We ran HSEsol on K2PdSe2 (Immm) and found that its calculated band gap is 1.7 eV.

We ran r²SCAN+U on Sr2MnOF5 (C2/m) and found that its calculated band gap is 0.8 eV.